Simulation summary

When B19 MoRh is calculated with a learned potential, the lowest two-atom swap energy from a machine-learned potential (MLIP-relaxed cells, no DFT relaxation) is 0.90 eV and the E(lowest other ordering) − E(crystal) from an ML potential (ML-relaxed cells without DFT relaxation, smallest cells only unless clearly negative in another) is 79 meV per atom.